First-principles data

* α-B in R-3m: DFT-r2SCAN (remark: without LO-TO splitting) highest-frequency Γ mode without LO–TO splitting 1190 1/cm
* F5InNb in Imma: r²SCAN+rVV10 (remark: has imaginary modes; without LO-TO splitting) highest-frequency Γ mode without LO–TO splitting 607 1/cm
* SrLaAuTe2Se in Cmcm: r²SCAN+rVV10 (remark: without LO-TO splitting) highest-frequency Γ mode without LO–TO splitting 155 1/cm
* Bi2MgPt2Zr in I-42d: DFT-r2SCAN (remark: without LO-TO splitting) highest-frequency Γ mode without LO–TO splitting 221 1/cm